Computed values

Formula & Space group & Method & Remark & Direction-averaged hole mass mh (harmonic mean) [m_0] \\
\hline
Cs₂O₈RbTa & I4̄2m, #121 & LDA & doubtful & 5.657 \\